Calculated properties

* clean ($\bar{1}$11)-oriented monoclinic ZrO$_2$ surface, surface O atom (bonded to 3 Zr, and to O of the adsorbate; 0.6 Å below the adsorbate-free surface's top heavy atom) beside adsorbed atomic O, surface concentration Γ = 0.75 nm⁻²: r2SCAN on r2SCAN+rVV10 geometries ground-state q$_{Bader}$(O) -0.78 e